First-principles data

free-standing HfO₂ slab (parent phase: tetragonal P42/nmc, orientation: (100), cation layers: 8), indexing cell: 3.6 × 3.6 × 5.2 Å, surface substitution: O → 2 F, count on each face: 3 per 37 Å² cell / r2SCAN+rVV10 (remark: not checked against measurements; it may have no barrier to the lower form; only metastable) / surface energy (mean of both faces, relative to the crystal and free HF and H2O at 0 K) -0.77 J/m2 / energy relative to the bulk monoclinic (P21/c) phase and free HF and H2O at 0 K -92.9 meV per cation / energy above the lowest structure found for this film 91 meV per cation / magnitude of the difference between its faces' vacuum levels 0.18 eV
Mo₃Si (space group No. 223), germanium substituting for silicon (Ge_Si) / RPBE (remark: not checked against measurements) / formation energy relative to that of Ge's most stable site (extreme Mo-rich limit, where a native defect costs no energy) 0.00 eV / formation energy relative to that of Ge's most stable site (extreme Si-rich limit, where a native defect costs no energy) 0.00 eV / formation energy relative to that of Ge's most stable site (chemical potentials midway between their two extremes) 0.00 eV
the reaction 3 Ir(CH2CHCH2)(CO)3(g) + SiHCl3(g) + 5/2 H2(g) → Ir3Si(s) + 3 CH3CHCH2(g) + 9 CO(g) + 3 HCl(g) / optB88-vdW//rev-vdW-DF2 (remark: this method missed its lab check, putting depositions too far uphill) / electronic reaction energy 4.98 eV / reaction free energy with each gas at 1 bar (200 °C) -1.25 eV / reaction free energy with each gas at 1 bar (300 °C) -2.49 eV / reaction free energy with each gas at 1 bar (400 °C) -3.71 eV
heavily zinc-doped GaAs (F-43m, 1.4×10²¹ dopant atoms/cm³ on 6.25% of the gallium sites), periodically doped with neutral impurities, r2SCAN cell parameters from before doping, excluding SOC / TASK on r2SCAN geometries (remark: not checked against measurements) / Fermi level below the valence band edge (undoped host with as many holes in rigid bands) 0.364 eV / density of states at the Fermi level (undoped host with as many holes in rigid bands) 6.1e+21 per eV per cm³
α-quartz SiO2 (space group P3221), B on Si's site next to B on Si's site, charge -1, spin 1/2, about C1 symmetry, nucleus: O with 2 B at 1.59 to 1.61 Å, with the most spin / r2SCAN on HSE06 geometries (remark: in a test radical the isotropic part was over 25% off the all-electron value) / isotropic ¹⁷O hyperfine coupling a -113 MHz / axial ¹⁷O hyperfine coupling b (A∥ = a + 2b) -129 MHz
Al in place of one Si atom in the top plane of the Si-terminated C54-TiSi2(111) surface, axes a < b < c / rev-vdW-DF2 (remark: this method missed its lab check on pure metals; the clean surface is partly reconstructed) / substitution energy (Al taken from solid Al, Si returned to solid Si) 0.23 eV / segregation energy (from the like site 4.4 Å deep, negative if this site is favored) -0.08 eV
ZrCl₄ adsorbed on the clean Ru(0001) surface, not dissociated, surface concentration 0.99E14 cm-2 / r2SCAN+rVV10 / shortest bond from adsorbate Cl to surface Ru 2.53 Å / shortest bond from adsorbate Zr to surface Ru 2.36 Å / largest change in Zr-Cl bond length on adsorption 0.251 Å
atomic Rh adsorbed on Rh(211) / rev-vdW-DF2 (remark: this method missed its lab check) / formation energy (against Rh(s)) 0.40 eV